DFT results

At the PBEsol+U level, ScCu2InO4 [C2/m] shows a mean atomic volume of 13.3 A^3/atom.